monoclinic MgCu2SnSe4(100) surface in C2/m, monoclinic, 12.6-Å-thick slab by PET-OMAD-S (machine-learned potential) → surface energy 0.37 J/m²
trigonal CaAl2Ge2(10-11) surface in P-3m1, trigonal, 6.5-Å-thick slab by PBEsol (remark: doubtful: it includes the strain energy of another functional's geometry) → surface energy 0.99 J/m²
WC-type TaC(11-20) surface in P-6m2, hexagonal, 10.6-Å-thick slab by r2SCAN+SOC (remark: doubtful: it includes the strain energy of another functional's geometry) → surface energy 2.70 J/m²; vs experiment: TaC (phase not stated): mean surface energy 1.29 J/m² (1373 K)
Heusler MnRh2Ge(110) surface, 8.5-Å-thick slab by PBEsol → surface energy 1.63 J/m²
trigonal TiMoC(11-20) surface in P3m1, trigonal, 4.5-Å-thick slab by PBEsol → surface energy 3.25 J/m²
orthorhombic SrSnO3(001) surface in Pnma, orthorhombic, 11.6-Å-thick slab by rigid-ion Morse (force field) (remark: doubtful) → surface energy 1.71 J/m²
2H-CuGaO2(11-20) surface, 6.0-Å-thick slab by PBE → surface energy 0.80 J/m²
tetragonal HfPtBi(110) surface in I4mm, tetragonal, 7.2-Å-thick slab by PBE → surface energy 0.97 J/m²
wurtzite ZnSe in P63mc, (10-10) surface, 3.4 Å film by WC (remark: doubtful: it includes the strain energy of another functional's geometry) → surface energy 0.39 J/m²; vs experiment: ZnSe (F-43m): surface energy 0.6 J/m² ((110) face, fracture energy, fracture experiments)
B20 OsSi(001) surface, 9.5-Å-thick slab by PET-MAD-S 1.6 (machine-learned potential) → surface energy 3.14 J/m²
rhombohedral Pt3PdBi8(0001) surface in R-3, rhombohedral, 7.8-Å-thick slab by PBE → surface energy 0.68 J/m²
AlB2P2As in P3m1, (11-20) surface, 5.2 Å film by PET-OMAD-S (machine-learned potential) → surface energy 1.12 J/m²
orthorhombic GeTe(001) surface in Pnma, orthorhombic, 8.5-Å-thick slab by LDA (remark: doubtful: it includes the strain energy of another functional's geometry) → surface energy 0.44 J/m²
PtPdSi in C2/m, (100) surface, 13.1 Å film by PBEsol → surface energy 1.35 J/m²
orthorhombic ZrTa2C3(001) surface in Immm, orthorhombic, 9.6-Å-thick slab by vdW-DF-cx (remark: doubtful: it includes the strain energy of another functional's geometry) → surface energy 4.22 J/m²
orthorhombic InGaN2(100) surface in Pmn2_1, orthorhombic, 10.2-Å-thick slab by SCAN (remark: doubtful: it includes the strain energy of another functional's geometry) → surface energy 1.54 J/m²